First-principles data

| compound | space group | theory | remark | result |
|---|---|---|---|---|
| Tl$_{2}$Li$_{3}$I$_{5}$ | C2/m, monoclinic | LDA | doubtful: this method may have relaxed the cell to another structure than the given one | hole mass (harmonic mean over directions) 0.510 m_e; shear modulus (Hill average) 11.17 GPa; Young's modulus (Hill average) 29.34 GPa; highest zone-centre vibration of the computed cell 337.9 cm⁻¹ |
| Rb$_{2}$P$_{5}$N | Fmmm, orthorhombic | LDA | - | hole mass (harmonic mean over directions) 0.280 m_e |